DFT results

| crystal | symmetry | system | method | remark | total magnetic moment per atom [μ_B/atom] |
|---|---|---|---|---|---|
| Ca2VO4 | Pbam | (010) surface, 9.2 Å film | HSEsol | - | 0.14 |
| CoFe$_2$NiSn$_4$Zr$_4$ | #75 | - | r2SCAN | - | 0.31 |
| V3Se4 | C2/m | - | HSE06 | not the ground state | 0.29 |
| BaMn2PAs | I4mm | (100) surface, 5.7 Å film | optB88-vdW | - | 0.94 |